Simulation summary

Task: estimate the LAK result for Li8Cd4SnPd3 in Pm-3m, #221 (remark: doubtful: it includes the strain energy of another functional's geometry).
Answer: alloy formation enthalpy from the Fm-3m parent compounds Li2CdPd and Li2CdSn 15.88 meV per atom